* KIn2I3 [I4/mmm]: r2SCAN + spin-orbit coupling spin splitting ΔEVB 0.00 meV, spin-splitting parameter α of the valence band 0.00 eV Å, conduction-band spin splitting 0.00 meV, linear spin-splitting coefficient of the conduction band 0.00 eV Å